When RhPt₃Sb₈ (rhodium platinum antimonide) (R3̄, #148) is calculated with DFT-r2SCAN, the interband ε2 (0.5 eV) is 25, the interband ε2 (0.75 eV) is 10, the interband ε2 (1 eV) is 8.7, the interband ε2 (1.25 eV) is 15, the interband ε2 (1.5 eV) is 17 and the interband ε2 (2 eV) is 30.